{"formula": "KAgZn3SO3", "sg": "Cm", "xc": "r2SCAN", "remark": "doubtful: the cell and its end members may not have kept one structure", "E_mix (ref. KAgZn3O4 and KAgZn3S4, both Cm) [meV atom⁻¹]": 41.75}
{"formula": "Zn3AgKS3O", "sg": "Cm", "xc": "SevenNet-0 (machine-learned potential)", "remark": "doubtful: the cell and its end members may not have kept one structure", "E_mix (ref. KAgZn3O4 and KAgZn3S4, both Cm) [meV atom⁻¹]": 20.93}